Calculated properties

| crystal | symmetry | method | frequency of the lowest Γ-point optical mode (negative values denote imaginary frequencies) [cm⁻¹] |
|---|---|---|---|
| monoclinic CuScSrTe3 | P2_1/m | GGA-PBEsol | 35.04 |